Computed values

bare TiN(100) slab, MoOCl4 adsorbed on a full inhibitor layer of ethanol (bound by EtOH → C2H5O* + ½ H2; 6.7 per nm²), less one molecule per cell,, slab cell with a surface area of 1.78 nm² / transition-state theory on optB88-vdW//r²SCAN+rVV10 (remark: not checked against measurements; with estimated vibrations) / Arrhenius E_a for molecular desorption at 400 °C 2.39 eV / log10 of the rate coefficient for molecular desorption in s⁻¹ at 250 °C -4.2 / log10 of the rate coefficient for molecular desorption in s⁻¹ at 400 °C 1.0 / log10 of the rate coefficient for molecular desorption in s⁻¹ at 550 °C 4.2